Calculated properties

LiCa2AsO (space group P4/mmm); GGA-PBEsol; elastic-constant Debye temperature T$_D$ 507.1 K
Ta$_4$CN$_3$ (space group #25); GGA-PBEsol; elastic-constant Debye temperature T$_D$ 586.1 K
Cs$_4$HgP$_2$ (space group #166); GGA-PBEsol; elastic-constant Debye temperature T$_D$ 115.8 K
Y$_2$RuAl (space group #123); HSE; elastic-constant Debye temperature T$_D$ 350.0 K
BiAuOSe (space group #67); GGA-PBEsol; elastic-constant Debye temperature T$_D$ 206.1 K
NaCaMgInBr$_6$ (space group #146); GGA-PBEsol; elastic-constant Debye temperature T$_D$ 166.0 K
MgPtNiZn (space group I-4m2); GGA-PBEsol; elastic-constant Debye temperature T$_D$ 332.8 K
WRuNi$_2$ (space group #119); GGA-PBEsol; elastic-constant Debye temperature T$_D$ 427.2 K
ordered Cs$_{0.5}$K$_{0.5}$Br$_{0.5}$I$_{0.5}$ (space group #160); PBEsol+D3; elastic-constant Debye temperature T$_D$ 135.3 K
Mo2WAl (space group P4/mmm); GGA-PBEsol; elastic-constant Debye temperature T$_D$ 369.6 K
NbPt$_3$ (space group #194); HSE; elastic-constant Debye temperature T$_D$ 331.6 K
Zr$_3$N$_4$ (space group #12); r²SCAN; elastic-constant Debye temperature T$_D$ 620.1 K
Zn$_2$GeTe$_4$ (space group #82); HSEsol; elastic-constant Debye temperature T$_D$ 213.6 K
VPd$_2$Zn (space group #69); PET-OMat-S (machine-learned potential); elastic-constant Debye temperature T$_D$ 361.0 K
NbVB$_2$ (space group #26); GGA-PBEsol; elastic-constant Debye temperature T$_D$ 857.1 K
Ba2Ca2P2O (space group I4/mmm); GGA-PBEsol; elastic-constant Debye temperature T$_D$ 327.2 K
Au$_2$Te$_2$Se (space group #12); GGA-PBEsol; elastic-constant Debye temperature T$_D$ 190.9 K
SnPb$_4$Se$_2$Te$_3$ (space group #160); GGA-PBEsol; elastic-constant Debye temperature T$_D$ 200.3 K
HfNbCN (space group #51); GGA-PBEsol; elastic-constant Debye temperature T$_D$ 560.9 K
SrBa2PbTeSe3 (space group Pm); GGA-PBEsol; elastic-constant Debye temperature T$_D$ 202.8 K
Ba$_2$SbH (space group #129); GGA-PBEsol; elastic-constant Debye temperature T$_D$ 210.8 K
Sc2SiGeO7 (space group Cm); GGA-PBEsol; elastic-constant Debye temperature T$_D$ 570.9 K
ordered SrMg$_{0.5}$Zn$_{0.5}$ (space group #160); GGA-PBEsol; elastic-constant Debye temperature T$_D$ 124.9 K
CaBeSe$_2$ (space group #8); GGA-PBEsol; elastic-constant Debye temperature T$_D$ 247.4 K
MgCdZn$_4$S$_6$ (space group #156); GGA-PBEsol; elastic-constant Debye temperature T$_D$ 313.4 K
Ca$_2$Ag (space group #139); GGA-PBEsol; elastic-constant Debye temperature T$_D$ 216.7 K
MoPt5 (space group Cmmm); GGA-PBEsol; elastic-constant Debye temperature T$_D$ 312.8 K
ordered GaP$_{0.2}$As$_{0.4}$Sb$_{0.4}$ (space group #44); PET-OMat-S (machine-learned potential); elastic-constant Debye temperature T$_D$ 297.7 K
marcasite-type FeSe$_2$ (space group #58), at 4 GPa; GGA-PBEsol; elastic-constant Debye temperature T$_D$ 499.7 K [experiment: FeSe2 (Pnnm) at ambient pressure: Debye temperature 366 K (calorimetric)]
V2TaNbC4 (space group Pmm2); GGA-PBEsol; elastic-constant Debye temperature T$_D$ 760.3 K
Cu$_2$GeSe$_2$Te (space group #44); GGA-PBEsol; elastic-constant Debye temperature T$_D$ 253.7 K
Li$_4$HgN$_2$ (space group #166); GGA-PBEsol; elastic-constant Debye temperature T$_D$ 426.2 K